We ran PET-OMAD-S (machine-learned potential) on CsGeBiCl6 [P312] (on the lattice of CsGeBiBr6) and found that its Voigt–Reuss–Hill shear modulus is 1.76 GPa, its modulus of elasticity (Hill average) is 4.75 GPa, its C11 is 13.09 GPa, its C12 is 9.93 GPa, its C13 is 1.36 GPa and its C33 is 5.63 GPa.
When ordered MoS0.5Se1.5 [P3m1, No. 156] (-3% biaxial strain in the (0001) plane) is calculated with GFN1-xTB (tight binding) (remark: doubtful: it relaxed to a cell whose proportions differ from the given one's by over 8%), the volume per atom is 18.6 Å³/atom.